Na8Cd3S7 (space group R3, No. 146) by DFT (r2SCAN) → formation energy from the elements -1.1 eV per atom
FeBr2 (space group Pnnm, No. 58) by r2SCAN+U+rVV10 → formation energy from the elements -0.8 eV per atom [lab value: FeBr2 (P-3m1): formation enthalpy -57.15 kcal/mol (298 K)]
LiTlSe2 (space group P-3m1, No. 164) by HSEsol → formation energy from the elements -0.6 eV per atom
ThCoIn (space group Pnma, No. 62), no spin by DFT (r2SCAN) → formation energy from the elements -0.3 eV per atom
NbPdP8 (space group P-1, No. 2) by DFT (r2SCAN) → formation energy from the elements -0.3 eV per atom
Bi2ScO4Br (space group P4/mmm, No. 123) by vdW-DF-cx → formation energy from the elements -2.0 eV per atom
LiUOsO6 (space group P312, No. 149) by DFT (r2SCAN) → formation energy from the elements -2.3 eV per atom
cubic Laves phase TmAl2 by DFT (r2SCAN) → formation energy from the elements -0.6 eV per atom
TcO(SO4)·H2O (space group C2/m, No. 12) by DFT (r2SCAN) → formation energy from the elements -1.3 eV per atom
MnO (space group C2/m, No. 12) by DFT (r2SCAN) → formation energy from the elements -1.9 eV per atom [lab value: MnO (cubic, Fm-3m): formation enthalpy -385.1 kJ/mol (298 K)]
CeScGe (space group I4/mmm) by DFT (r2SCAN) → formation energy from the elements -0.8 eV per atom
Hg3F2 (space group Pa-3, No. 205) by r2SCAN+D4 → formation energy from the elements -0.9 eV per atom